DFT results

1. free-standing α-PbO<sub>2</sub>-type (Pbcn) TiO<sub>2</sub>(110) slab with 4 cation layers, orientation given for a 4.5 × 5.5 × 4.9 Å bulk cell, each surface carrying 2 adsorbed HF per 35 Å²: r²SCAN+rVV10 (remark: not checked against measurements) mean d(cation–F) for 1-coordinate F at the surface 1.79 angstrom, average partial charge (Bader) on surface F attached to 1 cation -0.64 e, mean surface M–(μ_3-O) bond distance 1.97 angstrom, Bader partial charge averaged over surface oxygen atoms bridging 3 cations -1.17 e, mean cation–OH bond distance for 2-fold coordinated OH at the surface 2.01 angstrom, average Bader charge on surface OH groups coordinated to 2 metal atoms -0.59 e